orthorhombic intermetallic Sc5Rh3 (Cmmm, #65) by r²SCAN => mean Bader charge (Sc) 1.38 e, mean Bader charge (Rh) -2.30 e